Crystal	Symmetry	System	Functional	Result
LaAg₅F₈	I4̄m2, no. 119	-	r²SCAN	unit cell dimension a 7.571 Å; c 7.461 Å
Pt4PdCu7	P-3m1	Mn substituting for Cu (site 1 of 4), 3.57% Mn	r²SCAN	unit cell dimension a 2.701 Å; c 25.32 Å; mean distance between the dopant and its 12 nearest neighbours 2.684 Å; relative change in mean atomic volume 0.453 %